First-principles data

Crystal  Symmetry  System  Method  Remark  Result
antiperovskite Sr3PbO  -  (110) plane strained biaxially by -2%  PET-OMAD-S (machine-learned potential)  -  min. optical phonon freq. at Γ (imag. as negative) 68.77 1/cm
YFe2GeSi  I4mm, #107  -  HSE  -  net magnetic moment μ 0.51 μB/atom
Bi2S2Te  C2/m, #12  -  rev-vdW-DF2  -  B0 38 GPa
Si6CSn4Ge  P1, #1  -  PET-OMAD-S (machine-learned potential)  -  B0 74 GPa
Pb2MgSSe2  Imm2, #44  -0.75% uniaxial strain parallel to [100]  GGA-PBEsol  without LO-TO splitting  ω_max(Γ) 222 1/cm
Mg4NiRh  Cmmm, #65  (010) plane strained biaxially by -1%  HISS  -  calculated bandgap energy 0.00 eV
CsCd4P3  P4/mmm, #123  -  GGA-PBEsol  -  B0 34 GPa
Ta2WVP4  P-6m2, #187  -  r²SCAN  -  ρ(300 K) 28.2 uOhm cm
Ti3S2Te4  P3m1, #156  at a pressure of 6 GPa  BEEF-vdW  doubtful: the average over energy may be far from the value at the Fermi level itself, and can even change the other way  N(E) within ~0.2 eV of EF 0.466 states/eV per atom
W3Cr  Fm-3m  -  HSE  -  V/N 14.8 Å³ per atom
Fr2Rb6Te3Se  Fmm2  -  r²SCAN  -  static εr 6.0
CaCuBiTe3  P2_1/m, #11  -  GGA-PBEsol  -  θD^el 155.4 K